{"formula": "ScZrGe", "sg": "P4/nmm", "xc": "DFT (r2SCAN)", "shear modulus [GPa]": 49.8, "Young's modulus [GPa]": 127, "Poisson ratio": 0.28, "density [g/cm³]": 5.54, "hydrostatic bulk modulus [GPa]": 94.2, "universal anisotropy index": 0.61}
{"formula": "KPuIrO6", "sg": "Imma", "xc": "r2SCAN+U", "volume [Å³/atom]": 16.4}
{"formula": "Fe4Rh2Ir3", "sg": "C2/m", "xc": "DFT (r2SCAN)", "plasma frequency [eV]": 2.86, "rms Fermi velocity [×10⁵ m/s]": 2.66, "resistivity times mean free path [×10⁻¹⁶ Ω m²]": 17.1, "lowest plasma frequency [eV]": 2.33, "highest plasma frequency [eV]": 3.25, "resistivity times mean free path along best axis [×10⁻¹⁶ Ω m²]": 13.1}
{"formula": "Ca5Mg4Rh4", "sg": "I4/m", "xc": "DFT (r2SCAN)", "nearest neighbours (Mg–Rh) [Å]": 2.66, "nearest neighbours (Ca–Rh) [Å]": 3.02}
{"formula": "C12H12O6P2Pb", "sg": "C2/c", "xc": "r2SCAN+rVV10", "volume [Å³/atom]": 10.4}
{"formula": "BaCuCr2O8", "sg": "P-1", "xc": "hybrid DFT (HSE06)", "calculated band gap [eV]": 3.17}
{"formula": "MgPd5In4", "sg": "P4/mmm", "xc": "DFT (r2SCAN)", "volume [Å³/atom]": 17.1}
{"formula": "Pd5Au5In2", "sg": "C2/m", "xc": "DFT (r2SCAN)", "unscreened plasma energy of free electrons [eV]": 5.79, "least unscreened plasma energy over polarisations [eV]": 4.98, "plasmonic quality −ε1/ε2 at 633 nm": 0.60, "sunlight absorbed by an opaque piece [%]": 33, "daylight through a 10 nm film [%]": 32, "width of hyperbolic range [eV]": 0.00}